Calculated properties

When cubic V₃Sb (110) on top of orthorhombic strontium yttrium oxide (001) is calculated with r2SCAN+rVV10 with HSE06 band edges (remark: this method failed a lab check: a barrier's change between two metals on one substrate), the n-type Schottky barrier height is 0.71 eV and the p-type Schottky barrier height is 4.59 eV.